First-principles data

When Bi₂InO₅ (Pnma) is calculated with r²SCAN, the occupation n_6s per Bi atom is 1.6, the E_F-referenced center of mass of the occupied Bi 6s partial DOS is -8.95 eV, the occupation n_6p per Bi atom is 1.3, the E_F-referenced center of mass of the occupied Bi 6p partial DOS is -4.48 eV, the occupation n_5s per In atom is 0.6 and the E_F-referenced center of mass of the occupied In 5s partial DOS is -5.64 eV. When TaVI6 (P-31m) is calculated with r2SCAN+U+rVV10, the occupation n_5d per Ta atom is 3.8, the occupation n_3d per V atom is 3.8, the occupied V 3d band centre relative to the VBM is -1.89 eV, the occupation n_5p per I atom is 5.2 and the occupied I 5p band centre relative to the VBM is -3.33 eV. We ran r²SCAN on CrPd₂Se₄ (P4₁22) and found that its occupation n_4d per Pd atom is 8.9, its E_F-referenced center of mass of the occupied Pd 4d partial DOS is -3.21 eV, its occupation n_3d per Cr atom is 4.8, its E_F-referenced center of mass of the occupied Cr 3d partial DOS is -2.24 eV, its occupation n_4p per Se atom is 4.4 and its E_F-referenced center of mass of the occupied Se 4p partial DOS is -3.52 eV. When MoNb₂Ru (P4/mmm) is calculated with r²SCAN, the occupation n_4d per Nb atom is 4.1, the E_F-referenced center of mass of the occupied Nb 4d partial DOS is -2.87 eV, the occupation n_4d per Mo atom is 5.3, the E_F-referenced center of mass of the occupied Mo 4d partial DOS is -2.41 eV, the occupation n_4d per Ru atom is 7.3 and the E_F-referenced center of mass of the occupied Ru 4d partial DOS is -3.15 eV. We ran r²SCAN on As₂CuPd₇ (I4/mmm) and found that its occupation n_4p per As atom is 3.4 and its E_F-referenced center of mass of the occupied As 4p partial DOS is -5.07 eV. When thiospinel CuTi2S4 (Fd-3m) is calculated with r²SCAN, the occupation n_3d per Cu atom is 9.6, the E_F-referenced center of mass of the occupied Cu 3d partial DOS is -2.71 eV, the occupation n_3d per Ti atom is 2.7, the E_F-referenced center of mass of the occupied Ti 3d partial DOS is -3.37 eV, the occupation n_3p per S atom is 4.7 and the E_F-referenced center of mass of the occupied S 3p partial DOS is -4.13 eV. When Ga₂InNi (Cmcm) is calculated with r²SCAN, the occupation n_3d per Ni atom is 8.9, the E_F-referenced center of mass of the occupied Ni 3d partial DOS is -2.28 eV, the occupation n_5s per In atom is 1.1, the E_F-referenced center of mass of the occupied In 5s partial DOS is -5.28 eV, the occupation n_5p per In atom is 1.8 and the E_F-referenced center of mass of the occupied In 5p partial DOS is -4.57 eV. We ran r²SCAN on Al₂O₃ (C2/m) and found that its occupation n_3p per Al atom is 0.7, its occupied Al 3p band centre relative to the VBM is -4.79 eV, its occupation n_2p per O atom is 5.2 and its occupied O 2p band centre relative to the VBM is -3.69 eV.